Calculated properties

RuNb2O6 in P321; r2SCAN; heat of formation: -2.4 eV/atom
B₂S₃ in I2₁3, no. 199; G0W0 from HSE06; lowest direct QP gap from one-shot GW starting from HSE06: 3.69 eV; Eg^dir − Eg (HSE06+G0W0): 0.60 eV
KMnMoO₄F in C2/c, no. 15; r2SCAN; heat of formation: -2.4 eV/atom
La₂Co₄Cu₅Ag in Cmmm, no. 65; PBEsol+DMFT at 600 K with a fixed double counting, paramagnetic; paramagnetic DMFT band gap: 0.0 eV; mass enhancement m*/m from DFT+DMFT: 2.06; electronic specific heat coefficient γ per formula unit from dynamical mean-field theory: 88.9 mJ/(mol K²); maximum instantaneous local moment along a single axis (DMFT): 1.63 μB; largest long-lived local moment along one axis in paramagnetic DMFT: 0.83 μB
BaGa₃SbO₅ in Pm, no. 6; r2SCAN; computed electronic band gap: 0.0 eV
Zr₂OSe₃ in P4/nmm, no. 129; r2SCAN+rVV10; net magnetic moment μ: 0.0 μ_B/atom
CrRu₃Si₂ in P3̄m1, no. 164; r2SCAN; heat of formation: -0.6 eV/atom
Co₂PtGe in I4̄m2, no. 119; r2SCAN; bulk modulus B0: 176 GPa
YSc₃Fe₆Si₂ in P3m1, no. 156, double counting: fixed, bands: pbesol, kelvin: 600; PBEsol+DMFT at 600 K with a fixed double counting; DMFT magnetic-ion character of the band-edge states (lesser of the two edge values, 0 if there is no gap or a broad band defines it): 0.00 %
AlB₂ in P6/mmm, no. 191; r2SCAN; net magnetic moment μ: 0.0 μ_B/atom
CuMgGe₃N₅ in Cc, no. 9; r2SCAN; mass per unit volume: 5.50 g/cm^3; decomposition energy (negative if stable): 73 meV per atom; cohesive energy of the solid: 4.42 eV/atom
KNb₆Te₈ in P3̄, no. 147; r2SCAN+rVV10; heat of formation: -0.6 eV/atom